YGeTe3 in P21/c by r2SCAN meta-GGA → magnetic moment 0.00 μB/atom
Cs2NiC4N4 in C2/m by r2SCAN meta-GGA → magnetic moment 0.00 μB/atom
InSe in R-3m by r2SCAN meta-GGA → magnetic moment 0.00 μB/atom
Pt2NiMg in P4/mmm by r2SCAN meta-GGA → magnetic moment 0.30 μB/atom
TlCd2O2(BO3) in C2/m by r2SCAN meta-GGA → magnetic moment 0.00 μB/atom
ordered In1.5Ga0.5O3 in Pna21 by r2SCAN meta-GGA → magnetic moment 0.00 μB/atom
V8Y7O24 in Cm by r2SCAN meta-GGA → magnetic moment 0.33 μB/atom
TaMg4Cu6AsO12 in C2/m by r2SCAN meta-GGA → magnetic moment 0.00 μB/atom
Sc2MnMgLi2O6 in Fddd by r²SCAN+U → magnetic moment 0.00 μB/atom
thallium(I) arsenate in P63 by HSEsol → magnetic moment 0.00 μB/atom
zirconium(IV) nitride in R-3m by r2SCAN meta-GGA → magnetic moment 0.00 μB/atom
Sn4HfMg3I18 in P3 by HSE06 hybrid DFT → magnetic moment 0.00 μB/atom
sodium sulfate in Fddd by r2SCAN meta-GGA → magnetic moment 0.00 μB/atom
W2LuTlO8 in C2/c by r2SCAN meta-GGA → magnetic moment 0.00 μB/atom
ZnLaAsO in R-3m by HSE06 hybrid DFT → magnetic moment 0.00 μB/atom
HfNaKGeO5 in P21 by r²SCAN+rVV10 → magnetic moment 0.00 μB/atom
ThRb2O3 in C2/m by r²SCAN+rVV10 → magnetic moment 0.00 μB/atom
BiScO4 in I41md by r2SCAN meta-GGA → magnetic moment 0.00 μB/atom
Sr4Ce4O13 in P1 by r2SCAN meta-GGA → magnetic moment 0.00 μB/atom
Mg3Pd20Si6 in F-43m by r2SCAN meta-GGA → magnetic moment 0.00 μB/atom
Bi2La3Se3 in I4/mmm by r²SCAN+rVV10 → magnetic moment 0.00 μB/atom
Li6O2Te in Pbam by HSE06 hybrid DFT → magnetic moment 0.00 μB/atom
Ga3Ir2La in P6/mmm by r2SCAN meta-GGA → magnetic moment 0.00 μB/atom
GaRbGe4Se10 in P-1 by r²SCAN+rVV10 → magnetic moment 0.00 μB/atom
ZnCu2Ca2 in Immm by DFT (PBEsol) → magnetic moment 0.00 μB/atom
Ru4HfBa6CsO18 in R3m by r²SCAN+rVV10 → magnetic moment 0.00 μB/atom
W3ScB4 in Amm2 by DFT (PBEsol) → magnetic moment 0.00 μB/atom
Zn2Mg5O7 in C2/m by HSE06 hybrid DFT → magnetic moment 0.00 μB/atom
Cu5Y3 in Cmcm by r2SCAN meta-GGA → magnetic moment 0.00 μB/atom
ordered Cs0.5Na0.5AlTeS in C2/m by r²SCAN+rVV10 → magnetic moment 0.00 μB/atom
BeSnB2O6 in R-3 by r2SCAN meta-GGA → magnetic moment 0.00 μB/atom
FeNO3F in Pna21 by r²SCAN+U+rVV10 → magnetic moment 0.00 μB/atom